cubic NiCdRb₂F₆ (Fm3̄m) by GGA-PBEsol (remark: not the ground state) => conduction-band effective mass 1.32 mₑ
tetragonal Rh₅Y₄Ca(1 1 0) (P4/mmm), 7.2 Å slab by HSE12s (remark: doubtful: it includes the strain energy of another functional's geometry) => surface energy 1.4 J/m^2
tetragonal AgPd₇Se₂ (I4/mmm) by GGA-PBEsol => density of states N(E) averaged over approximately EF ± 0.4 eV 0.625 states/eV per atom
triclinic HfBr₂I₂ (P1̄) by r2SCAN+D3(BJ) => unit-cell parameter a 6.999 Å, lattice parameter b 7.102 Å, c-axis lattice parameter 7.920 Å
Ta4Mo3 (R-3m) by r2SCAN-L => V/N 17 Å³ per atom
triclinic CuTa₂O₆ (copper(II) tantalate) (P1̄), (1 0 0) slab, 3.6 Å slab by r2SCAN+rVV10 (remark: not the ground state) => VBM depth below vacuum 6.4 eV
tetragonal InAu₂Hf₂ (P4₂/mnm) by GGA-PBEsol => bulk modulus K 148 GPa
orthorhombic SnCaBa(0 0 1) (Pnma), 4.8 Å slab by HSE => computed direct gap Eg,dir 0.792 eV
orthorhombic ordered Cd₀.₅Zn₀.₅S(1 0 0) (Pmn2₁), 3.9 Å slab by HSE => VBM depth below vacuum 6.9 eV
orthorhombic Au₃Pd₄ (Immm) by r²SCAN => E_form -0.1 eV/atom
triclinic Al₂Au₈Mg (P1̄), neutral magnesium antisite on the aluminum site, 33-atom host supercell by r²SCAN => density of states N(E) averaged over approximately EF ± 0.4 eV 0.242 states/eV per atom
tetragonal GaB₄P₄Sb (I4̄), neutral antimony vacancy, 40-atom host supercell by DFT-LDA (remark: doubtful) => M_tot per cell 0.386 μ_B, largest local magnetic moment (spin contribution) 0.067 μ_B
hexagonal Hf₅Ge₃ (P6₃/mcm), substitutional antimony impurity at the germanium site, 1 out of 12 by r²SCAN => density of states N(E) averaged over approximately EF ± 0.4 eV 0.481 states/eV per atom
orthorhombic IrLa₃O₇ (Cmcm) by GGA-PBEsol => E_form -2.7 eV/atom
FeCoNi2 (P4/mmm) by PBEsol+DMFT => highest long-lived on-site d-electron moment in the paramagnetic (PM) phase 2.301 μ_B, max. instantaneous d moment 2.614 μ_B
InAsF6 (R-3), (11-20) surface, 11.4 Å film by r²SCAN => avg. NN distance rNN 1.880 Å, slab thickness d between the centres of the outermost atoms 10.04 Å, minimum nearest-neighbour distance 1.723 Å
orthorhombic ordered CsCl₀.₇₅Br₀.₂₅ (Cmmm), substitutional selenium impurity at the chlorine site (site 2 of 2), 1 out of 12 by r²SCAN => M_tot per cell 1 μ_B, largest local magnetic moment (spin contribution) 0.870 μ_B
tetragonal In₅CoHf (P4/mmm) by r²SCAN => unit-cell parameter a 4.468 Å, c-axis lattice parameter 7.253 Å
tetragonal BaAl₂S₄ (barium aluminum sulfide) (P4/nbm), (1 0 0) slab, 15.3 Å slab by DFT-LDA => VBM depth below vacuum 6.4 eV
hexagonal In₃Pt₂RhLa₃(101̄0) (P6̄2m), 19.9 Å slab by r²SCAN => work function Φ 3.0 eV
monoclinic CoIr₂Ru(0 1 0) (Cm), 6.7 Å slab by GGA-PBEsol => surface energy 3.4 J/m^2
monoclinic Mn₂GeBr₆ (C2/m), substitutional copper impurity at the manganese site, 1 out of 8 by r2SCAN+rVV10 => unit-cell parameter a 16.72 Å, lattice parameter b 3.882 Å, c-axis lattice parameter 7.780 Å, mean distance between the dopant and its 6 nearest neighbours 2.624 Å, lattice volume change on a per-atom basis -0.387 %
RuSbAs (P21/c), (110) surface, 12.4 Å film by r²SCAN => avg. NN distance rNN 2.480 Å, slab thickness d between the centres of the outermost atoms 12.65 Å, minimum nearest-neighbour distance 2.342 Å
cubic Zn₂AuZr(1 1 0) (Fm3̄m), 4.5 Å slab by GGA-PBEsol (remark: doubtful) => density of states N(E) averaged over approximately EF ± 0.2 eV 0.741 states/eV per atom
SrPd2In (P63/mmc), (11-20) surface, 9.2 Å film by HSE => computed electronic band gap 0.0 eV
BaMgAsF, (100) film, about 11 Å thick (on the ordered crystal's own axes), with Sb for the outermost As by HLE16 => VBM depth below vacuum 4.2 eV
tetragonal Bi₂Eu₃S₄F₄ (I4/mmm), 2D form, 2 layers thick by r2SCAN+D3(BJ) => cleavage energy Ecl 0.7 J/m^2
hexagonal Sn₂FeZr₃Hf₃ (P6̄2m) by r²SCAN => V/N 21 Å³ per atom
monoclinic AuPdBa₄(0 0 1) (C2/c), 6.4 Å slab by HSE => density of states N(E) averaged over approximately EF ± 0.2 eV 0.801 states/eV per atom
Hf2WCr3 (R-3m), neutral Cr vacancy, 24-atom cell by r²SCAN => average outward displacement of the defect's nearest neighbors -0.029 Å, maximum host-atom displacement Δr_max 0.123 Å
CaIrO3-type magnesium metagermanate, substitutional nickel impurity at the germanium site, 1 out of 6 by GGA-PBEsol => ΔE_sub 3.1 eV
orthorhombic YBaNO(1 1 0) (Pca2₁), 10.9 Å slab by GGA-PBEsol => VBM depth below vacuum 2.3 eV